DFT results

Task: estimate the HSEsol result for BiGeTe3 (P-31m, #162).
Answer: V/N 33.4 Å³/atom

Q: What does r2SCAN+rVV10 give for Ba2IrO4 (I4/mmm, #139)?
A: The K_0 is 134 GPa.

Task: estimate the DFT-PBEsol result for Ta4AlC3 MAX phase (10-10).
Answer: surface energy 2.37 J m-2

Q: What does r2SCAN+D4 give for PtTeSe (001) (P21/m, #11)?
A: The surface energy is 0.19 J m-2.

Task: estimate the DFT-r2SCAN result for CdIn4Sb4Se (Cm, #8).
Answer: formation enthalpy -0.33 eV/atom

Task: estimate the DFT-r2SCAN result for the point defect V(N)^0 in α-NaFeO2-type SrHfN2 (R-3m, #166).
Answer: net moment change per monovacancy (ΔM_vac) 0.00 μ_B

Q: What does r2SCAN+rVV10, against HSE06's band edges give for the point defect V(Te) in CuCd2AlTe4 (I-42m, #121)?
A: The donor ionization energy is 1.46 eV, the acceptor ionization energy ΔE_A from the valence band edge is 1.25 eV and the ionisation energy of the defect's deepest level with respect to the closer band edge is 0.59 eV.

Q: What does DFT-r2SCAN give for SrIrGa3 (001) (I4mm, #107)?
A: The surface energy is 0.94 J m-2.

Task: estimate the DFT-r2SCAN result for the (010) surface of ZrGe2 (Cmcm).
Answer: vacuum work function 4.25 eV

Experimentally, InPO4 (Cmcm) has a band gap of 4.5 eV (orthorhombic).
Task: estimate the DFT-HSE06 result for CrVO4-type indium phosphate.
Answer: theoretical band gap E_g 4.47 eV

Q: What does an optimally tuned hybrid (PBE-based, with a spin-orbit correction) give for double perovskite strontium aluminum niobate?
A: The theoretical E_g,dir − E_g,fund (OT hybrid functional) is 0.00 eV.

Q: What does DFT-r2SCAN give for Ca3MgTe4 (201) (Cmmm, #65)?
A: The surface energy is 0.32 J m-2.

Q: What does evGW0 from r2SCAN give for NaLiS (P4/nmm, #129)?
A: The minimum direct band gap (evGW0) is 5.61 eV.

Task: estimate the DFT-r2SCAN result for ScMn6Ge6 (P6/mmm).
Answer: magnetic moment per atom 0.00 μB per atom

Task: estimate the DFT-r2SCAN result for the point defect C(i) in NbV2C2 (R-3m, #166).
Answer: E_b of one added C atom -0.10 eV, lattice volume expansion due to a single carbon interstitial 3.4 Å^3 and change in total magnetization of the cell upon insertion of one C atom 0.00 μ_B

Task: estimate the DFT-r2SCAN result for Sc2Mo (Cmme, #67).
Answer: V/N 21.2 Å³/atom

Task: estimate the DFT-r2SCAN result for MnFeSi (Pnma).
Answer: magnetic moment per atom 1.68 μB per atom

Q: What does r2SCAN+D4 give for Ho2SiI2 (R-3m, #166) (remark: 4f moments left out)?
A: The magnetic moment per atom is 0.00 μB per atom.

Task: estimate the r2SCAN+rVV10 result for Cu2MoBr6 (10-11) (R-3, #148).
Answer: surface energy 0.21 J m-2

Task: estimate the the Bethe-Salpeter equation (on r2SCAN's bands, from HSE06's gap) result for (XeF2)(IF5) (I4/m, #87) (gap: HSE06).
Answer: optical gap (first bright exciton, based on the HSE06 fundamental gap) 3.31 eV

Q: What does r2SCAN+rVV10 give for neodymium tritelluride (NdTe3) (Cmcm, #63)?
A: The energy barrier for interlayer sliding is 3.94 meV/Å² and the energy barrier for interlayer sliding at the more resistant gap if two exist is 3.94 meV/Å².

Q: What does DFT-r2SCAN give for Mn2Pt5Ga (Cmmm)?
A: The V/N is 14.9 Å³/atom.

Task: estimate the DFT-r2SCAN result for CaPtGe2 (Immm, #71).
Answer: V/N 19.7 Å³/atom

Q: What does r2SCAN+rVV10 give for MgGeBr4 (001) (P2/m, #10)?
A: The IP is 6.50 eV.

Task: estimate the DFT-r2SCAN result for Y2HgTl (110) (Fm-3m, #225).
Answer: surface energy 0.91 J m-2

Task: estimate the DFT-r2SCAN result for SrIr4In2Ge4 (111) (I-42m, #121) (remark: may be polar).
Answer: surface energy 1.42 J m-2

Task: estimate the DFT-HSE06 result for indium tantalate (InTaO4) (Cmmm, #65).
Answer: theoretical minimum direct energy gap 4.14 eV

Task: estimate the DFT-r2SCAN result for the point defect Si(i) in BaSrO2 (R-3m, #166) (remark: may include the filling of a band).
Answer: E_b of one added Si atom -4.10 eV

Q: What does DFT-r2SCAN give for Fe2Co2Al7 (R-3m)?
A: The modulus of elasticity in shear is 58 GPa and the Young's modulus (Y) is 148 GPa.

Q: What does r2SCAN+U+rVV10 give for V3MoO6 (R3, #146)?
A: The formation enthalpy is -2.37 eV/atom.

Task: estimate the DFT-r2SCAN result for Na3AgSe2 (Ibam).
Answer: ρ_calc 3.78 g/cm³, energy relative to competing phases 43 meV/atom and cohesive energy 2.82 eV/atom

Q: What does r2SCAN+rVV10 give for LiBaPb11 (C2/m)?
A: The degree of elongation of the equilibrium particle shape is 1.09, the flatness of the minimum-surface-energy crystal shape is 1.011, the fraction of the Wulff shape covered by the predominant {hkl} family is 16 %, the area-averaged γ of the equilibrium crystal shape (ECS) is 0.48 J m-2, the ΔE_f (5 nm particle) is -0.052 eV/atom and the ECS sphericity is 0.96.